At the HSE06@PBE level, a two-dimensional (2D) nanosheet of HfSn<sub>3</sub>S<sub>4</sub>Se<sub>4</sub> in Pm (2L) (remark: doubtful) shows an electron affinity of 5.4 eV.